ordered Nb$_{0.8}$Ta$_{0.2}$N (R$\bar{3}$m, #166)
functional: DFT-PBE
electronic DOS in a window of about ±0.2 eV centered on the Fermi energy: 0.479 states/eV per atom

TiMoC2 (P4/mmm), on the lattice of TiZrC2
functional: DFT-PBEsol
electronic DOS in a window of about ±0.2 eV centered on the Fermi energy: 0.490 states/eV per atom
average Fermi velocity: 5.428 10⁵ m/s
Voigt–Reuss–Hill shear modulus: 144.4 GPa
Hill-averaged Young's modulus: 336.9 GPa
elastic stiffness constant C$_{11}$: 359.4 GPa
elastic stiffness constant C$_{12}$: 70.01 GPa

ordered Sn$_{0.5}$Ge$_{0.5}$ (F222, #22)
functional: DFT-PBEsol
electronic DOS in a window of about ±0.2 eV centered on the Fermi energy: 0.444 states/eV per atom

purple plague (AuAl2) (Fm-3m), +1% uniaxial strain along [111]
functional: DFT (LDA)
electronic DOS in a window of about ±0.2 eV centered on the Fermi energy: 0.301 states/eV per atom
average Fermi velocity: 10.88 10⁵ m/s
energy relative to the unstrained structure: 0.778 meV atom⁻¹
tension-positive uniaxial stress: 1.427 GPa

silver (R$\bar{3}$m, #166)
functional: DFT-PBEsol
electronic DOS in a window of about ±0.2 eV centered on the Fermi energy: 0.274 states/eV per atom
average Fermi velocity: 13.18 10⁵ m/s
energy relative to bcc: -31.88 meV atom⁻¹

Pb$_{3}$Ge$_{2}$Sn (P3m1, #156)
functional: r2SCAN+rVV10
electronic DOS in a window of about ±0.2 eV centered on the Fermi energy: 0.181 states/eV per atom

Cu$_{2}$CaSrO$_{4}$ (P4/mmm, #123), -1% biaxial strain in the (110) plane
functional: AM05
electronic DOS in a window of about ±0.2 eV centered on the Fermi energy: 0.184 states/eV per atom
energy relative to the unstrained structure: 2.018 meV atom⁻¹
avg. in-plane stress (+ = tension): -2.630 GPa

Ir$_{3}$PtGeSi$_{3}$ (Pm, #6), +2.4% uniaxial strain along [010]
functional: DFT-PBE
electronic DOS in a window of about ±0.2 eV centered on the Fermi energy: 0.318 states/eV per atom

ReWS$_{4}$ (P$\bar{6}$m2, #187)
functional: rev-vdW-DF2
electronic DOS in a window of about ±0.2 eV centered on the Fermi energy: 0.574 states/eV per atom
spin polarization near the Fermi level: 12.02 %
largest atomic spin magnetic moment: 0.314 μB

ordered PtGe$_{0.5}$Si$_{0.5}$ (Pmc2$_{1}$, #26)
functional: DFT-PBE
electronic DOS in a window of about ±0.2 eV centered on the Fermi energy: 0.233 states/eV per atom

Fe3Co2Ni (P4/mmm), +3.6% shear strain between [100] and [001]
functional: DFT (r2SCAN)
electronic DOS in a window of about ±0.2 eV centered on the Fermi energy: 0.826 states/eV per atom
spin polarization near the Fermi level: -66.98 %
largest atomic spin magnetic moment: 3.055 μB
energy relative to the unstrained structure: 5.969 meV atom⁻¹
shear component of the stress tensor: 4.624 GPa

TiBiO$_{3}$ (Pm$\bar{3}$m, #221)
functional: LAK
electronic DOS in a window of about ±0.2 eV centered on the Fermi energy: 0.509 states/eV per atom